Computed values

Within r2SCAN meta-GGA, the (110) face of Ca2Au2Pb [P4/mbm] (top layer half a layer of Ca, then 2 Pb) is found to have a workfunction of 3.25 eV.